Crystal & Symmetry & Method & Formation energy from the elements [eV/atom] \\
\hline
AgIn$_2$GaF$_6$ & P$\bar{3}$m1 & r2SCAN+SOC & -2.1 \\
HfTi$_2$Te$_6$ & P$\bar{3}$1m & HSE06+D3(BJ) & -0.9 \\